Simulation summary

V_O with added N near the a-SiO2/a-InGaZnO4 interface (model 2), 1.3 Å into the a-InGaZnO4 from interface 2 / HISS (remark: one site in one model; includes a wider rearrangement of the stack; the same calculation in HSE06 missed its lab check) / (+3/+2) charge transition level above the a-InGaZnO4 VBM: 2.05 eV
O vacancy with 2 neighboring O replaced by 2 N, near the a-Al2O3/a-InGaZnO4 interface, 5.1 Å into the a-Al2O3 from interface 1 / DFT-r2SCAN (remark: one site in one model; the glass itself may hold the carrier; the defect moves or rebonds away from this site; includes a wider rearrangement of the stack; the same calculation in HSE06 missed its lab check) / (+2/0) charge transition level above the a-InGaZnO4 VBM: 1.25 eV